DFT results

reaction Mo(CH2CHCH2)Cp(CO)2* + O* → Mo(CH2CHCH2)(CO)2* + cyclo[CH(O)CHCHCHCH]* on Mo(321) / harmonic transition-state theory on rev-vdW-DF2 (remark: this method missed its lab check on barriers; the barrier may be far too high, as the path may not begin at the reactant's lowest pose; only an estimate, as no saddle converged) / log10(k_rev/s⁻¹) at 300 °C, per site at unit coverages -4.0
decomposition of *HCOOH to *HCO and *OH on CO-modified Ir(111) (CO coverage 3.9 nm⁻²), lateral cell area: 1.03 nm² / harmonic transition-state theory on RPBE//rev-vdW-DF2 / log10(k_rev/s⁻¹) at 300 °C, per site at unit coverages 10.2
SiH3Cl* → SiH3* + Cl* on the Si-terminated TaSi2(10-12) surface with 7.9 CH3/nm² preadsorbed, lateral cell area: 1.53 nm² / harmonic transition-state theory on r²SCAN+rVV10//rev-vdW-DF2 (remark: the same calculation in rev-vdW-DF2 missed its lab check on clean surfaces' barriers; the surface itself rearranges; the layer has a lower arrangement that the search missed; the barrier may be far too high, as the path may not begin at the reactant's lowest pose; the saddle has no imaginary mode on a rigid slab; further bonds break past the saddle) / log10(k_rev/s⁻¹) at 300 °C, per site at unit coverages -4.3
cleavage of SiH3CH3* into SiH2CH3* and H* on the (100) face of Co/Si-terminated CoSi predosed with 3.2 Me-amd per square nanometre, 1.56 nm² cell, Me-amd: N,N'-dimethylacetamidinate / harmonic transition-state theory on rev-vdW-DF2 (remark: this method missed its lab check on clean surfaces' barriers; the layer rearranges into a lower form than its reference; the layer has a lower arrangement that the search missed) / log10(k_rev/s⁻¹) at 300 °C, per site at unit coverages 5.9